Computed values

compound, space group, case, theory, remark, result
Lu₂CuB₄O₁₀, P2₁/c, -, r²SCAN+U, -, mean spins with what they induce (Cu) 1 μB
aluminium antimonate (AlSbO₄), I4₁md, -, r²SCAN+SOC, -, r2SCAN gap with the coupling 2.36 eV
VCrMn2, P4/mmm, -, r2SCAN, -, resistivity times mean free path along worst axis 13.9 ×10⁻¹⁶ Ω m²; spin polarisation of current 100 %
Tl3NdAc2Te6, C2/m, -, r²SCAN+rVV10 shifted to the HSE06 gap, 4f levels left out, calculated onset above band gap 0.93 eV; onset of direct absorption at 10 per μm 2.90 eV; direct absorption at 589 nm 0.00 per μm; efficiency of an ideal solar cell 0.5 μm thick by direct absorption 8.2 %
HgNp(PO4)2, C2/m, -, HSE06, -, calculated least direct gap 4.01 eV
C10H10Cl4OTi2, P21/c, -, r²SCAN+rVV10, -, field gradient Vzz (Ti) -3.67 ×10²¹ V/m²; field gradient's asymmetry (Ti) 0.31; quadrupole coupling size (Ti) 21.9 MHz; highest NQR line (Ti) 4.65 MHz; field gradient Vzz (O) -3.40 ×10²¹ V/m²; field gradient's asymmetry (O) 0.48
BaPr₂ZnO₅, I4/mcm, -, r²SCAN shifted to the HSE06 gap, 4f levels left out, onset of direct absorption at 1 per μm 5.28 eV; calculated onset above band gap 0.80 eV; onset of direct absorption at 10 per μm 5.67 eV; direct absorption at 589 nm 0.00 per μm; efficiency of an ideal solar cell 0.5 μm thick by direct absorption 0.0 %
RuRhPt₂, P4mm, -, r2SCAN, -, permittivity at 633 nm (ε1) -30; permittivity at 633 nm (ε2) 30
Ca8Pt2Cu, Cm, -, r2SCAN, -, resistivity times mean free path along worst axis 30.0 ×10⁻¹⁶ Ω m²
La12SnGe5, Immm, -, r2SCAN, -, mean Bader charge (La) 0.86 e; mean Bader charge (Sn) -2.07 e; mean Bader charge (Ge) -1.65 e
CdNp₂F₁₁, Ibam, -, r²SCAN+U, -, states at the Fermi level per eV per atom of its element (Cd 4d) 0.012; states at the Fermi level per eV per atom of its element (Np 6d) 0.009; states at the Fermi level per eV per atom of its element (Np 5f) 2.05; states at the Fermi level per eV per atom of its element (F 2p) 0.071
Ta₄W₃Ru, Pmmm, -, r2SCAN, -, nearest neighbours (Ta–Ru) 2.76 Å; nearest neighbours (Ta–W) 2.76 Å
Ra3PoSe2, P-3m1, -, r²SCAN+SOC, -, valence spin splitting 0.00 meV; valence spin splitting coefficient α 0.00 eV Å; conduction spin splitting 0.00 meV; conduction spin splitting coefficient α 0.00 eV Å
Pd₆Cu₂Sb, C2/m, -, r2SCAN, -, plasma frequency 4.44 eV; rms Fermi velocity 5.18 ×10⁵ m/s; resistivity times mean free path 13.9 ×10⁻¹⁶ Ω m²; lowest plasma frequency 4.29 eV; highest plasma frequency 4.62 eV; resistivity times mean free path along best axis 13.5 ×10⁻¹⁶ Ω m²
La₆SiS₃Cl₂, C2/m, -, r²SCAN+rVV10, -, energy of formation -2.1 eV per atom
BaCuNpSe4, P21/m, 237Np Mössbauer spectrum, r²SCAN+rVV10, -, isomer shift against NpAl2 (Np) 12 mm/s
ScPdAgZn, F-43m, -, r2SCAN, -, mean Bader charge (Sc) 1.63 e; mean Bader charge (Pd) -1.06 e; mean Bader charge (Ag) -0.67 e; mean Bader charge (Zn) 0.11 e
Tb2Te4O11, C2/c, -, r2SCAN, -, electron mass (at 12° from c) 1.4 m_e; electron mass (along b) 2.6 m_e; electron mass (at 12° from the normal to the bc plane) 3.9 m_e
C₄H₁₇N₂O₁₂P₃Zn₂, Pc, -, r²SCAN+rVV10, -, electron mass (along b) 0.72 m_e; electron mass (at 18° from [101]) 1.0 m_e; electron mass (at 2° from [10−1]) 1.2 m_e
Ti₂InC, R3m, -, r2SCAN, -, "electrons per atom (filled shells, C 2p) 3.4; band centre from the Fermi level (filled shells, C 2p) -3.56 eV"
metaarsenious acid (HAsO₂), Pna2₁, -, r²SCAN+rVV10, -, energy above hull 17 meV/atom; cohesive energy 3.97 eV/atom; density 3.63 g/cm³
BaIr₂Ga₅, Immm, -, r2SCAN, -, volume 21 Å³ per atom
HfNb4Mn5, P4/mmm, -, r2SCAN, -, mean Bader basin volume (Hf) 13.8 Å³; mean Bader basin volume (Nb) 14.3 Å³; mean Bader basin volume (Mn) 14.7 Å³
Rb2BaZn2O4, C2/m, -, r2SCAN, -, "electrons per atom (filled shells, O 2p) 5.4; band centre from the valence band top (filled shells, O 2p) -1.46 eV"
CrTiMoO₆, P4₂nm, -, r²SCAN+U, -, shear modulus 116 GPa; Young's modulus 299 GPa; Poisson ratio 0.29; density 5.11 g/cm³; hydrostatic bulk modulus 236 GPa; universal anisotropy index 1.3
manganese bismuth selenide (Bi₂MnSe₄), C2/m, -, r²SCAN+rVV10, -, bulk modulus 38 GPa
NaZn(CO₃)(OH), Pc, -, r²SCAN+SOC, -, valence spin splitting 0.00 meV; conduction spin splitting 0.00 meV
AlRhSe3, Pnma, -, r2SCAN, -, nearest neighbours (Al–Se) 2.36 Å; nearest neighbours (Rh–Se) 2.50 Å
Rb₃PbGe₂Cl₉, P-3m1, -, r²SCAN+rVV10, -, energy above hull 64 meV/atom; cohesive energy 3.29 eV/atom; density 3.39 g/cm³; formation energy with spin-orbit coupling -1.566 eV/atom
MoNiAs₂, P6₃/mmc, -, r2SCAN, -, states at the Fermi level per eV per atom of its element (Mo 4d) 0.53; states at the Fermi level per eV per atom of its element (Ni 3d) 0.38; states at the Fermi level per eV per atom of its element (As 4s) 0.033; states at the Fermi level per eV per atom of its element (As 4p) 0.14
C5H6N3Br, P-1, -, r²SCAN+rVV10, -, energy of formation 0.0 eV per atom
Ca3Ga2Si3O12, Ia-3d, -, HSE06, -, calculated least direct gap 6.44 eV; calculated band gap with spin-orbit coupling 6.44 eV